First-principles data

NbTi₂C (No. 12), (010) face, film thickness 10.6 Å; HSE06 hybrid DFT (remark: doubtful: it includes the strain energy of another functional's geometry); surface energy: 2.71 J/m2
AlTi₃C (No. 221), Ga-on-Ti substitution, sublattice concentration 1/24; r2SCAN meta-GGA; density of states within about 0.4 eV of the Fermi level: 0.636 states/eV per atom